Calculated properties

[PBEsol] La,Ta-codoped polar orthorhombic ZrO2 (Pca2₁) with 6.25% La and 6.25% Ta on the cation sites, (001)-oriented film, ε = 0% (biaxial), one Zr28La2Ta2O64 special quasirandom structure, monodomain, x1 along the long cell axis, x3 along P referenced to fluorite (remark: not checked against measurements): elastic constant C11 = 336 GPa, elastic constant C22 = 365 GPa, elastic constant C33 = 348 GPa, elastic constant C23 = 128 GPa, elastic constant C13 = 109 GPa, elastic constant C12 = 138 GPa
[rev-vdW-DF2] CH2OH adsorbed on Sc/Si-terminated ScSi(010) (axes c < a < b): net Bader charge on the adsorbate = -0.69 e, work function change on adsorption (one adsorbate per 1.16 nm²) = -0.14 eV, highest harmonic wavenumber of the adsorbate = 3651 cm-1
[r2SCAN] wurtzite AlN (P63mc), Ni migration by the interstitial mechanism, path: the lowest for long-range travel within one plane, charge +2 (remark: the supercell may bias an open shell's anisotropy; not checked against measurements): lowest principal value of the saddle's elastic dipole less the ground state's orientation average (positive if it expands the crystal) = 0.6 eV, middle principal value of the saddle's elastic dipole less the ground state's orientation average (positive if it expands the crystal) = 1.1 eV, highest principal value of the saddle's elastic dipole less the ground state's orientation average (positive if it expands the crystal) = 17.5 eV
[r2SCAN on r2SCAN+rVV10 geometries] bare monoclinic ZrO2(-111), N atom (bonded to 2 C and Si, and to Zr of the surface; one of 2 alike) of intact adsorbed SiMe2(NMe2)2, coverage 0.75 per nm²: Bader charge of N (ground state) = -1.49 e, Bader charge of N (with the core hole, counting its charge) = -1.31 e, adsorbate's gain of Bader electrons with the core hole (which overstates the charge transfer) = 0.15
[r2SCAN+rVV10 on rescaled rev-vdW-DF2 geometries] interstitial B in the Al(111) subsurface, areal boron concentration 2.0 nm⁻², lowest-energy configuration with the atom in the first 2.15 Å below the surface (remark: the same calculation in rev-vdW-DF2 missed its lab check on pure metals): absorption energy (B taken from gaseous BH3 minus 3/2 H2, negative if exothermic) = 0.26 eV
[ωB97M-V/SMD//B3LYP-D4 with no outer waters] Ga(C2H6O2)(H2O)4³⁺ (aq), octahedral, singlet, ligand bound by 2 alcohol OH, protonated at coordinated alcohol O ×2; ligand, in any protonation state: ethylene glycol: intrinsic atomic orbital charge on Ga = 1.42 e, intrinsic atomic orbital charge on the ethylene glycol ligand = 0.53 e, mean intrinsic atomic orbital charge per water ligand = 0.26 e, intrinsic atomic orbital charge on the most positive H = 0.462 e
[r2SCAN] substitutional S at the Ir site of the Σ5 (310)[001] symmetric tilt grain boundary in CsCl-type IrAl, lowest-energy site, one solute atom per 0.85 nm²: shortest S-Ir distance from the solute = 2.36 Å, shortest S-Al distance from the solute = 2.53 Å, Bader charge of the S solute = -0.83 e, Voronoi volume of the S solute = 16.2 Å³
[harmonic transition-state theory on optB88-vdW//rev-vdW-DF2] CH3CHCH* dissociation to CH3CHC* + H* on the CoAl(110) surface exposing both Al and Co (remark: the same calculation in rev-vdW-DF2 missed its lab check on barriers): log10 of the forward rate constant in s⁻¹ (200 °C) = 10.9, log10 of the forward rate constant in s⁻¹ (300 °C) = 11.5, log10 of the forward rate constant in s⁻¹ (400 °C) = 11.8, log10 of the backward rate constant in s⁻¹ (300 °C, per site at unit coverages) = 6.2
[r2SCAN-D4/SMD//B3LYP-D4 with no outer waters] aqueous conversion of [Fe(NO3)(H2O)5]²⁺ (pentagonal bipyramidal, sextet, ligand bound by 2 O) to [Fe(NO3)(H2O)4]²⁺ (octahedral, sextet, ligand bound by 2 O), balanced by liquid water; ligand, in any protonation state: nitrate (remark: not checked against measurements): standard Gibbs energy change at 25 °C = 21.9 kJ/mol
[ωB97M-V//ωB97X-D3(BJ)] gas-phase dissociation SiF2(SMe)⁻ → SiF2 + SMe⁻ (remark: not checked against measurements): dissociation energy at 0 K = 2.00 eV
[r2SCAN+rVV10] vacuum-separated Hf0.5Zr0.5O2 (111) slab containing 5 cation planes and constructed from the non-centrosymmetric orthorhombic structure (space group Pca2_1), c-axis polarization, Hf and Zr occupying alternate planes, 1×2 lateral cell, adsorbed F⁻ on the positive face and F on O sites on the negative face, each at a coverage of 1 per 91 Å² (remark: not checked against measurements): energy of the crystal that it was cut from relative to the bulk monoclinic (P21/c) phase = 38.7 meV per cation, vacuum level at the polarization's positive face minus that at its negative face = -0.58 eV, change in ionisation energy from the bare film (from the bulk band edge, mean of both faces) = 0.15 eV
[HSE06] 3C-SiC (F-43m), Co_i, in the lowest-energy configuration along its migration path (remark: not checked against measurements): relaxation volume (charge 0) = 8.5 Å³
[PBE0-D3(BJ)//ωB97X-D3(BJ)] the gas-phase dissociative electron attachment e⁻ + HfF3 → HfF2⁻ + F (remark: not checked against measurements): thermochemical threshold energy at 0 K = 5.84 eV
[PBEsol] rutile TiO2 supercell (24 formula units) containing 1 oxygen vacancy and 2 Ga substituting for Ti, lowest arrangement found, stress-free, space group Amm2, the ideal rutile cell's axes a ≤ b (remark: not checked against measurements; its symmetry isn't settled; undoped rutile TiO2 comes out much too soft; includes local shifts around the defects): mean polar displacement of Ti along a = 0.014 Å, mean polar displacement of Ti along b = 0.014 Å, mean polar displacement of Ti along c = 0.000 Å, ionic polarization from formal charges = 0.7 μC/cm²
[HSE06 on r2SCAN+rVV10 geometries] Be_Al at the 180° domain wall parallel to (21-30) in hexagonal wurtzite AlN, IDB*, kink density 1 per 2.5 cells, wall displacement via kink migration, charge -1, wall coverage one defect per 82 Å² (remark: not checked against measurements; uncorrected for its images' field, which can attract the wall): barrier for the wall to step through the defect (easier direction) = 0.900 eV, barrier for the wall to step through the defect (harder direction) = 0.900 eV, highest overall climb for the wall to pass the defect (easier direction) = 1.165 eV, highest overall climb for the wall to pass the defect (harder direction) = 1.187 eV
[LAK ΔSCF on r2SCAN geometries] Ru(0001)/a-Al2O3/Ru(0001), O atom (bonded to 4 Al at 1.91 to 1.98 Å; 4.7 Å into the amorphous Al2O3 from the electrode's outer plane) in a stack (remark: atoms' shifts narrowly missed their lab check; one small model of the interface; the stack has a lower, rebuilt form; the shift's zero is unsure by a few tenths of an eV): core-level O 1s binding-energy shift (relative to the mean line 3 to 5.5 Å from the metal in the amorphous Al2O3) = 0.39 eV